[LDA] PbZnS2 (R-3m): bulk modulus B0 = 83 GPa
[r²SCAN+rVV10] Ti3S2Se3Te (P3m1): bulk modulus B0 = 37 GPa